Simulation summary

Within evGW0@r²SCAN, Sn2SO2 (Cm) is found to have a calculated bandgap energy of 2.6 eV.
Mg3ZrRh4 (R-3m) was studied in hybrid DFT (HSE06), where its calculated bandgap energy equals 0.0 eV.
Within GLLB-SC, B4P3Sb (Amm2) (+1.5% uniaxial deformation along [100], cell otherwise fixed) is found to have a calculated bandgap energy of 0.9 eV.
Cd4MgS4Se (R3m) (+2.4% biaxial strain parallel to (11-20)) was studied in DSH, where its calculated bandgap energy equals 2.1 eV.
Within r²SCAN+D3(BJ)-ATM, CsAuF4 (Immm) is found to have a calculated bandgap energy of 2.9 eV.
Within DSH+SOC, CuC2NH2Br (P-1) (+2.4% biaxial strain parallel to (010)) is found to have a calculated bandgap energy of 3.6 eV.
HgV2O6 (C2/m) was studied in RS-DDH, where its calculated bandgap energy equals 4.2 eV.
MgCN2 (I-4m2) was studied in M06-SX, where its calculated bandgap energy equals 5.1 eV.